First-principles data

Formula, Space group, Case, Theory, Remark, E_surf [J/m²]
A-site-ordered perovskite SmCu3Fe4O12(211) surface, -, -, DFT-r2SCAN, -, 1.3
BaSr7Al12O24Se2(0001) surface, "R3m, No. 160", -, DFT-r2SCAN, may be polar, 1.4
Li2SrPbO4(101) surface, "I-42m, No. 121", -, DFT-r2SCAN, -, 0.9
Ti3Mn2Rh(21-32) surface, "P-3m1, No. 164", -, DFT-r2SCAN, -, 2.3
Sc6ZnTe2, Pnma, (001) surface, r2SCAN+rVV10, -, 1.1
Sc2AlSi, Amm2, (001) surface, DFT-r2SCAN, -, 1.1
ZnNiGeO4(001) surface, "P4122, No. 91", -, r2SCAN+U, may be polar, 1.7
MgHgZn2Se4(102) surface, "I-42m, No. 121", -, DFT-r2SCAN, -, 0.4
cubic Laves phase ZrW2(111) surface, -, -, DFT-PBEsol, -, 3.3
AgSn2Se3, C2/m, (111) surface, r2SCAN+rVV10, -, 0.4
Gd15Cu16SbO48(001) surface, "Cm, No. 8", -, DFT-r2SCAN, may be polar, 1.5
wadeite (K2ZrSi3O9), -, (10-10) slab, DFT-r2SCAN, -, 0.8
NaSrMo2O6(110) surface, "P4/mmm, No. 123", -, r2SCAN+rVV10, -, 1.4
La12Ag3CuGe4S28(01-11) surface, "P3, No. 143", -, DFT-r2SCAN, perhaps lowered by a distortion, 0.7
ThFeIr2(221) surface, "P4/mmm, No. 123", -, DFT-r2SCAN, perhaps lowered by a distortion, 1.3
SrMg2As2, P-3m1, (10-11) surface, DFT-r2SCAN, -, 0.6